DFT results

HNMe2 adsorbed on Si0.5Ge0.5(100), with OH on each dimer's Si and H on its Ge, on alternate sides of the row (coverage 0.82 per nm², intact) was studied in rev-vdW-DF2//r2SCAN+rVV10 (remark: not checked against measurements; one random arrangement of the alloy), where its adsorption energy (negative if bound) equals -0.81 eV. Within RPBE-D3//r2SCAN+rVV10, HfCp2Cl2 adsorbed on amorphous SiO2 with 4.1 F per nm² (coverage 0.69 per nm², intact) (remark: not checked against measurements; one small patch, and a learned potential made the glass; the surface is metastable, as it has a lower form) is found to have an adsorption energy (negative if bound) of -0.69 eV.